Simulation summary

[MACE-MPA-0 (machine-learned potential)] Y4Ni4Ga [C2/m]: formation energy = -0.50 eV per atom
[DFT-PBEsol] Sr4MgIn3 [R-3m]: formation energy = -0.37 eV per atom
[DFT (LDA)] Cu3NiTeSe3 [R3m] (remark: doubtful: it includes the strain energy of another functional's geometry): formation energy = -0.06 eV per atom
[PET-OMat-S (machine-learned potential)] HfCu2Al [P63/mmc]: formation energy = -0.33 eV per atom
[DFT-HSE06] CaPd4In2 [I4/mcm] (remark: doubtful: it includes the strain energy of another functional's geometry): formation energy = -0.77 eV per atom
[DFT-HSE06] Ba3WO6 [P21/c]: formation energy = -2.71 eV per atom
[vdW-DF3-opt1] YHf2Rh3 [P4/mmm] (remark: doubtful: it includes the strain energy of another functional's geometry): formation energy = -0.87 eV per atom
[DFT-HSE06] MoNi5 [F-43m]: formation energy = 0.24 eV per atom
[rev-vdW-DF2] In2Ga4Te3Se3 [Cm]: formation energy = -0.39 eV per atom
[DFT-PBEsol] Ta6SnPb [F4132]: formation energy = 0.07 eV per atom
[r²SCAN+D3(BJ)] Ta5Se2 [I4/mmm]: formation energy = -0.46 eV per atom
[DFT-HSE06] Cd3SnPb2As3Sb3 [Cm]: formation energy = -0.05 eV per atom
[rMS-RPBEl] Ti2Pt2InBi [I-42d] (remark: doubtful: it includes the strain energy of another functional's geometry): formation energy = -0.68 eV per atom
[MACE-MPA-0 (machine-learned potential)] La6CSb2 [Fm-3m]: formation energy = -0.60 eV per atom
[HSE06+D3(BJ)] PdNb2S4Se2 [C2/m] (remark: doubtful: it includes the strain energy of another functional's geometry): formation energy = -0.96 eV per atom
[DFT-r2SCAN] Ti5In [P-62m]: formation energy = -0.09 eV per atom